According to DFT (r2SCAN), Al1 Cu1 Mo2 O8 (#2) has a shear modulus of 10 GPa and a Young's modulus of 21 GPa.
At the DFT (r2SCAN) level, Hf3 N6 W1 (#206) shows a shear modulus of 131 GPa and a Young's modulus of 334 GPa.
At the DFT (PBEsol) level, Cs1 Ni1 O9 V3 (#188) shows a shear modulus of 25 GPa and a Young's modulus of 65 GPa.
At the DFT (r2SCAN) level, Al1 Ba1 La1 O3 Os1 Si1 (#129) shows a shear modulus of 66 GPa and a Young's modulus of 170 GPa.
According to r2SCAN+rVV10, YO (R-3m) has a shear modulus of 53 GPa and a Young's modulus of 137 GPa.
According to r2SCAN+rVV10, Na10 Sb9 Te20 Y1 (#15) has a shear modulus of 21 GPa and a Young's modulus of 52 GPa.
According to DFT (r2SCAN), SrSiN2 (P21/c) has a shear modulus of 39 GPa and a Young's modulus of 104 GPa.
At the DFT (r2SCAN) level, O24 Si1 Sr8 Ti7 (#221) shows a shear modulus of 127 GPa and a Young's modulus of 311 GPa.